r2SCAN+rVV10 gives the molybdenum platinum selenide Mo₂PtSe₆ (C2/m, no. 12) a cell parameter a of 14.30 Å, a lattice parameter b of 3.413 Å, a cell length c of 8.598 Å, a crystallographic density Dx of 7.229 g/cm3, an average nearest-neighbor distance of 2.503 Å and a lattice angle β of the conventional cell of 109.5 deg. PBE+U gives the barium calcium vanadium oxide Ba₂CaV₂O₇ (Cmc2₁, no. 36) a cell parameter a of 20.64 Å, a lattice parameter b of 5.664 Å and a cell length c of 5.676 Å. r²SCAN gives Al2Cu (I41/amd) a cell parameter a of 2.785 Å, a cell length c of 22.86 Å, a crystallographic density Dx of 4.403 g/cm3 and an average nearest-neighbor distance of 2.575 Å. In the lab, Al2Cu (θ, tetragonal, I4/mcm) shows a density of 4.34 g/cm³. r²SCAN gives the W-Cu-Ag-Ga compound W₄CuAgGa₂ (Pm, no. 6) (+1.5% biaxial strain in the (001) plane) a cell parameter a of 4.442 Å, a lattice parameter b of 3.228 Å, a cell length c of 8.762 Å, a crystallographic density Dx of 13.84 g/cm3, an average nearest-neighbor distance of 2.654 Å and a minimum first-shell coordination distance d_min of Ga of 2.604 Å. PBEsol predicts that Zr3Co3Zn2Hg (Amm2) has a cell parameter a of 6.640 Å, a lattice parameter b of 11.98 Å, a cell length c of 7.012 Å, a crystallographic density Dx of 9.308 g/cm3, an average nearest-neighbor distance of 2.546 Å and a minimum first-shell coordination distance d_min of Zr of 2.651 Å. r²SCAN gives the hafnium cobalt silicide HfCoSi (Pnma, no. 62) (+1% biaxial strain in the (010) plane) a cell parameter a of 6.424 Å, a lattice parameter b of 3.778 Å, a cell length c of 7.086 Å, a crystallographic density Dx of 10.25 g/cm3, an average nearest-neighbor distance of 2.441 Å and a minimum first-shell coordination distance d_min of Co of 2.310 Å. r²SCAN predicts that the scandium indium aluminum nitride ScInAlN₃ (P3m1, no. 156) (+2.4% uniaxial strain along [0001]) has a cell parameter a of 3.370 Å, a cell length c of 16.58 Å, a crystallographic density Dx of 4.659 g/cm3, an average nearest-neighbor distance of 2.020 Å, a minimum first-shell coordination distance d_min of In of 2.115 Å and a longest In bond length in the first coordination shell of 2.229 Å. r²SCAN gives the indium gallium aluminum nitride In₅Ga₂AlN₈ (P3m1, no. 156) a cell parameter a of 3.398 Å, a cell length c of 22.25 Å, a crystallographic density Dx of 6.364 g/cm3 and an average nearest-neighbor distance of 2.024 Å.